{"compound": "CaAlSiN₃", "space_group": "Cc, #9", "method": "r²SCAN", "formation energy [eV/atom]": -1.53}
{"compound": "Ti₆Rh₇Al₁₆", "space_group": "Fm-3m, #225", "method": "r²SCAN", "ρ [g/cm^3]": 5.47, "decomposition energy (negative if stable) [meV per atom]": 19, "cohesive energy E_c [eV/atom]": 5.07, "density of states at the Fermi level [per eV per atom]": 0.54}
{"compound": "NaLiZnS2", "space_group": "P3m1", "method": "r²SCAN", "formation energy [eV/atom]": -1.26}
{"compound": "Ni₃Zn₂₂", "space_group": "C2/m, #12", "method": "r²SCAN", "ρ [g/cm^3]": 7.89, "decomposition energy (negative if stable) [meV per atom]": -1, "cohesive energy E_c [eV/atom]": 1.99, "density of states at the Fermi level [per eV per atom]": 0.16}
{"compound": "Ca₃Ga(BO₃)₃", "space_group": "R-3, #148", "method": "the RPA on the volume (on r2SCAN's orbitals)", "RPA equilibrium volume [Å³ per atom]": 10.49}
{"compound": "Al2SiS", "space_group": "I-42d", "method": "r²SCAN", "bulk modulus [GPa]": 71}
{"compound": "TaWO₅", "space_group": "P-1, #2", "method": "r²SCAN", "formation energy [eV/atom]": -2.62}
{"compound": "HfTiAs", "space_group": "Pnma, #62", "method": "r²SCAN", "remark": "the magnetic order is undecided", "net magnetization [μB per atom]": 0.00}
{"compound": "hexagonal CsMgCl₃ (11-20)", "method": "r²SCAN", "specific surface energy [J m⁻²]": 0.19}
{"compound": "Ti₁₀OsSb₅", "space_group": "I422, #97", "method": "r²SCAN", "bulk modulus [GPa]": 131}
{"compound": "Mg₂Al₂Te₂S₃", "space_group": "P-3m1, #164", "method": "HSE06", "calculated minimum direct energy gap [eV]": 3.70}
{"compound": "Mg₄TeSe₂S", "space_group": "I-42m, #121", "method": "r²SCAN", "bulk modulus [GPa]": 48}